{"compound": "β-Si3N4(0001) functionalized with Si-H (6.0 nm⁻²) and NH (6.0 nm⁻²)", "system": "reaction N-H* + Ru(tmm)(CO)3 → N-Ru(CO)3(tmm·H)* (Ru(tmm)(CO)3 = tricarbonyl(trimethylenemethane)ruthenium), surface cell area 1.50 nm², p = 10 Pa", "method": "transition-state theory on HSE06-D3(BJ)//r2SCAN+rVV10", "remark": "r2SCAN+rVV10 missed its lab check on sticking probabilities; with estimated vibrations", "log k (base 10, k in s⁻¹) for the surface reaction from the adsorbed state at 250 °C": -15.8}
{"compound": "clean Ru(0001) surface", "system": "reaction HfCl4 → HfCl3* + Cl* at a full inhibitor layer of methanesulfonic acid (bound by MeSO3H → CH3SO3* + ½ H2; 5.7 per nm²), less one molecule per cell,, surface cell area 1.57 nm², p = 10 Pa", "method": "transition-state theory on optB88-vdW//r2SCAN+rVV10", "remark": "not checked against measurements; a lower path may exist; an inhibitor lifts off the surface, over an unknown barrier; from a constrained structure, not a true saddle; includes a rearrangement of the surface; the inhibitors move aside, over an unknown barrier; the top may be a constrained point on the way into the layer; with estimated vibrations", "log k (base 10, k in s⁻¹) for the surface reaction from the adsorbed state at 250 °C": -0.6}
{"compound": "native oxide of Co metal (wurtzite CoO(0001) model, 5.7 bridging OH groups per nm²)", "system": "reaction C6H11* + H2O → C6H12O + H* at a full inhibitor layer of 3-hexyne (bound by hexyne + H* → C6H11*; 2.8 per nm²), surface cell area 1.40 nm², p = 10 Pa", "method": "transition-state theory on optB88-vdW//r2SCAN+rVV10", "remark": "r2SCAN+rVV10 missed its lab check on layers' densities and losses; a higher saddle may lie on the way; a lower path may exist; includes a rearrangement of the surface; this method nearly closes the oxide's gap; with estimated vibrations", "log k (base 10, k in s⁻¹) for the surface reaction from the adsorbed state at 250 °C": -5.9}
{"compound": "Cu2O(100) with 5.6 bridging OH per nm² (a model of copper's native oxide), carrying the product of Ru(C6H6)(chd) → C12H13Ru* + H* (by C-H scission, and then H2O leaves to the gas, taking the surface's OH with it)", "system": "reaction Ru(chd)(C6H5)* + H2 → RuH(C6H5)(chd·H)*, surface cell area 1.43 nm², p = 10 Pa", "method": "transition-state theory on HSE06-D3(BJ)//r2SCAN+rVV10", "remark": "not checked against measurements; a barrierless path may exist; a lower path may exist; the precursor's own reaction is doubtful; with estimated vibrations", "log k (base 10, k in s⁻¹) for the surface reaction from the adsorbed state at 250 °C": -5.1}
{"compound": "amorphous SiO2 with 4.1 OH per nm²", "system": "reaction O-H* + Ru(tmm)(CO)3 → O-Ru(CO)3(tmm·H)* (Ru(tmm)(CO)3 = tricarbonyl(trimethylenemethane)ruthenium) at a full inhibitor layer of phenylphosphonic acid (bound by PhPO3H2 + OH* → PC6H6O3* + H2O; 3.4 per nm²), 1.45 nm² cell, gas at 10 Pa", "method": "transition-state theory on optB88-vdW//r2SCAN+rVV10", "remark": "not checked against measurements; a surface atom is drawn up, over an unknown barrier; from a constrained structure, not a true saddle; one patch of a glass that a learned potential made; the slab has a lower form; with estimated vibrations", "log k (base 10, k in s⁻¹) for the surface reaction from the adsorbed state at 250 °C": -33.9}
{"compound": "hydroxylated (0001) surface of hexagonal La2O3 with 10.0 OH groups per nm²", "system": "reaction O-H* + Ru(EtCp)2 → O-Ru(EtCp)* + EtCpH (Ru(EtCp)2 = bis(ethylcyclopentadienyl)ruthenium) at a full inhibitor layer of butanethiol (bound by BuSH + OH* → C4H9S* + H2O; 5.8 per nm²), less one molecule per cell,, surface cell area 1.20 nm², p = 10 Pa", "method": "transition-state theory on optB88-vdW//r2SCAN+rVV10", "remark": "not checked against measurements; from a constrained structure, not a true saddle; the slab has a lower form; the surface has many forms, and lower ones may exist; with estimated vibrations", "log k (base 10, k in s⁻¹) for the surface reaction from the adsorbed state at 250 °C": -55.2}
{"compound": "bare W(110)", "system": "reaction Hf(MeCp)2Me2 → Hf(MeCp)Me2* + MeCp* (Hf(MeCp)2Me2 = dimethylbis(methylcyclopentadienyl)hafnium) at a full inhibitor layer of acetic acid (bound by AcOH → C2H3O2* + ½ H2; 7.4 per nm²), less one molecule per cell,, 1.48 nm² cell, gas at 10 Pa", "method": "transition-state theory on rev-vdW-DF2//r2SCAN+rVV10", "remark": "not checked against measurements; a surface atom is drawn up, over an unknown barrier; from a constrained structure, not a true saddle; its electronic state is in doubt; the inhibitors move aside, over an unknown barrier; with estimated vibrations", "log k (base 10, k in s⁻¹) for the surface reaction from the adsorbed state at 250 °C": -50.8}
{"compound": "amorphous Al2O3 with 7.2×10¹⁴ OH/cm²", "system": "reaction O-[C3H9Si]* + ZnEt2 → O-ZnEt* + [C3H9Si]Et (ZnEt2 = diethylzinc) at a full inhibitor layer of (dimethylamino)trimethylsilane (bound by SiMe3(NMe2) + H* → SiC3H9* + C2H7N; 2.7 per nm²), surface cell area 1.11 nm², p = 10 Pa", "method": "transition-state theory on HSE06-D3(BJ)//r2SCAN+rVV10", "remark": "not checked against measurements; one patch of a glass that a learned potential made; the slab has a lower form; with estimated vibrations", "log k (base 10, k in s⁻¹) for the surface reaction from the adsorbed state at 250 °C": -7.0}